First-principles data

EuMnSbF (space group P4/nmm)
functional: r²SCAN shifted to the HSE06 gap
theoretical energy difference ΔE (absorption onset minus band gap): 0.11 eV
energy at which direct absorption first reaches 10 per micrometre: 1.59 eV
direct optical absorption coefficient α at λ = 589 nm: 21 per μm
maximum theoretical PV efficiency for a 0.5-micrometer-thick absorber (direct absorption only): 29.9 %

Na$_2$InUBr$_8$ (space group P2/m)
functional: r²SCAN+U shifted to the HSE06 gap
theoretical energy difference ΔE (absorption onset minus band gap): 0.13 eV
energy at which direct absorption first reaches 10 per micrometre: 3.58 eV
direct optical absorption coefficient α at λ = 589 nm: 0.020 per μm
maximum theoretical PV efficiency for a 0.5-micrometer-thick absorber (direct absorption only): 13.3 %

VSF$_3$ (space group P2$_1$/c)
functional: r²SCAN+U shifted to the HSE06 gap
theoretical energy difference ΔE (absorption onset minus band gap): 0.00 eV
energy at which direct absorption first reaches 10 per micrometre: 2.13 eV
direct optical absorption coefficient α at λ = 589 nm: 4.3 per μm
maximum theoretical PV efficiency for a 0.5-micrometer-thick absorber (direct absorption only): 17.6 %

HgZnSeS (space group R3m)
functional: r²SCAN+rVV10 shifted to the HSE06 gap
theoretical energy difference ΔE (absorption onset minus band gap): 0.04 eV
energy at which direct absorption first reaches 10 per micrometre: 2.58 eV
direct optical absorption coefficient α at λ = 589 nm: 7.2 per μm
maximum theoretical PV efficiency for a 0.5-micrometer-thick absorber (direct absorption only): 31.5 %